r²SCAN+rVV10 predicts that a single Cu adatom on Ir(111) with a quarter monolayer of S (remark: the added element's arrangement is assumed) has a shortest interatomic distance to Ir at the equilibrium adsorption site (lowest in energy) of 2.51 Å, a Δz from the clean surface's topmost atom, at the most stable binding site of 0.29 Å, a Bader charge in the most favourable adsorption site of 0.42 e and an abs(μ_spin) on the adatom (Hirshfeld, lowest site) of 0.00 μ_B.